Simulation summary

We ran r2SCAN+rVV10 on C$_4$H$_6$Ag$_2$F$_6$O$_7$S$_2$ in P$\bar{1}$, #2 and found that its C$_{45}$ is 1.2 GPa, its C$_{46}$ is 1.5 GPa and its C$_{56}$ is -0.7 GPa.

We ran r2SCAN+U+rVV10 on MnCa$_2$Cl$_6$ in Pnnm, #58 and found that its mean combined spin moment of each Mn atom and the polarization it induces is 5 Bohr magnetons.

When MnZrC in P$\bar{6}$2m, #189 is calculated with r2SCAN, the small-sphere absorption in water over the 400–700 nm range is 14 μm²/μm³ and the small-sphere absorption in water over the 700–1350 nm range is 4.3 μm²/μm³.

We ran r2SCAN+rVV10 on SnAgNaCl$_6$ in P$\bar{3}$1c, #163 and found that its in-plane (ab) hole effective mass is 1.7 m_e and its hole effective mass along [001] is 1.3 m_e.

When IrRuMgBa$_3$O$_9$ in P$\bar{3}$m1, #164 is calculated with r2SCAN, the modulus of rigidity is 58.7 GPa, the Young's modulus is 151 GPa, the Poisson ratio is 0.28, the mass density is 7.07 g/cc, the bulk modulus under hydrostatic loading is 116 GPa and the universal anisotropic index is 0.22.

We ran r2SCAN on CuMgSr in C2/m, #12 and found that its modulus of rigidity is 12.0 GPa, its Young's modulus is 31.7 GPa, its Poisson ratio is 0.32, its mass density is 3.58 g/cc, its bulk modulus under hydrostatic loading is 29.8 GPa and its universal anisotropic index is 4.2.

We ran r2SCAN+rVV10 on double perovskite Cs2AgInBr6 in Fm-3m and found that its ΔE(VB1–VB2) is 0.00 eV.

When BiYO$_2$S in P3m1, #156 is calculated with r2SCAN+SOC, the valence-band spin splitting is 0.00 meV, the valence-band linear Rashba/Dresselhaus spin-splitting coefficient is 0.08 eV Å and the spin splitting of the conduction band is 950 meV.

We ran r2SCAN on Mg2AgGa2Al2 in C2/m and found that its C$_{44}$ is 16.0 GPa, its C$_{55}$ is 30.7 GPa, its C$_{66}$ is 6.5 GPa, its C$_{15}$ is 16.8 GPa, its C$_{25}$ is 0.4 GPa and its C$_{35}$ is 4.3 GPa.

When MnHf$_6$Sb$_2$ in P$\bar{6}$2m, #189 is calculated with r2SCAN, the bulk modulus is 120 GPa.

When CrMn2GeN in I4/mcm is calculated with r2SCAN, the net spin moment is 0.00 μ_B/atom.

When LuGaSe2 in R-3m is calculated with r2SCAN+rVV10 shifted to the HSE06 gap, the long-wavelength refractive index is 2.96, the high-frequency relative permittivity is 8.75, the RI at 589 nm is 3.30, the long-wavelength Δn is 0.136, the birefringence at 589 nm is 0.189 and the photon energy hν at the 1 per micron onset of direct absorption is 2.49 eV.

We ran r2SCAN on IrRh$_2$La in R$\bar{3}$m, #166 and found that its mass density is 12.2 g/cc.

We ran r2SCAN on CuNaCl$_2$ in Pnma, #62 and found that its occupation n_3d per Cu atom is 9.8, its barycentre of the filled part of the Cu 3d band referenced to the valence band edge E$_v$ is -0.58 eV, its occupation n_3p per Cl atom is 5.7 and its barycentre of the filled part of the Cl 3p band referenced to the valence band edge E$_v$ is -3.59 eV.

We ran HSE06 on C$_{30}$H$_{24}$MnN$_4$O$_8$ in P$\bar{1}$, #2 and found that its calculated VBM–CBM gap is 2.51 eV.

We ran HSE06 on Ca2ZrMoO6 in P-1 and found that its calculated minimum direct band gap is 1.37 eV.